{"compound": "tetragonal O4Sn3Zn", "space_group": "#107", "method": "DFT-LDA", "directionally averaged hole effective mass (harmonic mean) [m_0]": 1.022}
{"compound": "rutile O2Sn", "space_group": "#136", "system": "substitutional In impurity at the Sn site (In_Sn), 1 out of 8", "method": "PET-OMAD-S (machine-learned potential)", "substitutional energy [eV]": 1.95}
{"compound": "WC-type MoN", "method": "DFT (PBE)", "unit cell dimension a [Å]": 2.873, "lattice parameter c [Å]": 2.852, "measured": "a = 2.87, c = 2.81 Å (Bh)"}
{"compound": "monoclinic AlAs2GaIn4P4", "space_group": "#3", "system": "neutral Ga on the In site (Ga_In) (site 1 of 2), calculated in a cell of 24 atoms", "method": "HSE06@PBE", "theoretical largest gap near E_F [eV]": 1.345, "theoretical HOMO-LUMO gap [eV]": 1.345}
{"compound": "trigonal Fe2Mn", "space_group": "#164", "method": "PET-OMat-S (machine-learned potential)", "remark": "without LO-TO splitting", "highest-frequency Γ mode without LO–TO splitting [cm^-1]": 276}
{"compound": "Sn2Si7C", "space_group": "P1", "system": "neutral Si vacancy (site 1 of 7), 30-atom cell, from the pure elements", "method": "DFT (PBEsol)", "energy of formation [eV]": 1.53}
{"compound": "GeSi2N4", "space_group": "P21/m", "method": "DFT (PBEsol)", "CBM effective mass [m_0]": 0.42}
{"compound": "rhombohedral Al2N5Sc3", "space_group": "#166", "system": "substitutional Ga impurity at the Al site (Ga_Al), 1 out of 8", "method": "SevenNet-0 (machine-learned potential)", "substitutional energy [eV]": 2.06}